DFT results

* amorphous oxide with a metal composition of In:Ga:Zn = 4:1:1, Zn atom (bonded to 3 O at 1.90 to 1.92 Å), defect-free, quenched sample 2: r2SCAN with semicore states (remark: such values missed their lab check; a learned potential made the glass) ⁶⁷Zn C_Q 53.0 MHz
* F-43m GaAs host with beryllium incorporated at 3.7% of the gallium lattice positions (8.1×10²⁰ cm⁻³), periodic array of neutral dopants, at the undoped r2SCAN lattice, no spin-orbit coupling: HSE06 on r2SCAN geometries (remark: not checked against measurements) valence-band shift ΔE<sub>v</sub> relative to the undoped crystal, aligned at the host cores 0.084 eV, band-unfolding weight of the VBM state 99 %, atom-projected weight of Be at the valence band edge E<sub>V</sub> 0.6 %, conduction-band shift ΔE<sub>c</sub> relative to the undoped crystal, aligned at the host cores 0.075 eV, spectral weight P<sub>Km</sub>(k) of the conduction band edge state 97 %, fraction of the conduction band edge state on beryllium 0.4 %
* a shorted capacitor of wurtzite Al0.67Sc0.33N (0001) between Si-ended CoSi2(111) electrodes, 8 cation planes thick, ordered alloy with zigzag chains of the rarer cation, fluorite-type CoSi2 strained to fit the film, abrupt single-domain model: RPBE on r2SCAN+rVV10 geometries (remark: the same calculation in r2SCAN+rVV10 missed its lab check; an electrode reconstructed; includes any change in the interface's bonding) ΔΦ<sub>B</sub> for electrons (P away from electrode − P toward electrode) -0.16 eV
* β-Si<sub>3</sub>N<sub>4</sub>(0001) with 1.3 HF/nm² adsorbed on a surface initially bearing 6.0 F/nm² and 6.0 NH/nm², 1.50 nm² cell: r2SCAN+rVV10 (remark: a rebuilt layer, which a real surface needn't reach; from a provisional projection) mean ICOHP in the unmodified structure for the back bonds to Si that remain intact when surface N binds 1 added H and is lifted -8.78 eV, mean ICOHP of unbroken N–Si backbonds after surface modification (lifted surface N bound to 1 added H) -9.43 eV